compound  symmetry  theory  result
Cr1 I1 Te2  C2/m  r2SCAN+rVV10  in-plane me* 1.0 mₑ; electron effective mass mn* (density of states) 4.2 mₑ; effective conduction band density of states (300 K) 2.2e+20 cm^-3; E(next same-spin CB) − E(lowest CB) 0.02 eV; hole effective mass 0.44 mₑ; in-plane hole effective mass 0.53 mₑ
Al2 Cu1 Pd8  C2/m  r²SCAN  dNN(Pd–Al) 2.49 Å; dNN(Pd–Cu) 2.54 Å
Cu1 Hg1 I6 Tl2  C2/m  r2SCAN+rVV10  cell volume per atom 38 Å^3/atom
Cl4 Pu1 Sr1  C2/c  r2SCAN+rVV10 shifted to the HSE06 gap  calculated optical absorption onset relative to Eg 0.19 eV; lowest photon energy with direct absorption coefficient α_dir ≥ 10 μm⁻¹ 2.71 eV; direct optical absorption coefficient α at λ = 589 nm 0.40 per μm; theoretical maximum power conversion efficiency of a 0.5 μm thick solar cell from direct absorption 17.2 %
KCu2InF8  I422  r2SCAN+U  dNN(Cu–F) 1.90 Å; dNN(In–F) 2.20 Å; dNN(K–F) 2.59 Å
Bi2 Fe1 Tb6  P6̄2m  r2SCAN+rVV10  DOS at the Fermi level 0.59 per eV per atom
RbNaFeBr4  P21  r2SCAN+U+rVV10  Weiss temperature -6.4 K
Ag1 O6 Pu1 Sr2  C2/m  r2SCAN+U  main component Vzz of the EFG tensor at Ag 4.55 ×10²¹ V/m²; EFG asymmetry parameter η at the Ag site 0.85; main component Vzz of the EFG tensor at Sr -5.58 ×10²¹ V/m²; EFG asymmetry parameter η at the Sr site 0.56; Sr quadrupolar coupling magnitude 41.2 MHz; highest Sr NQR frequency 6.68 MHz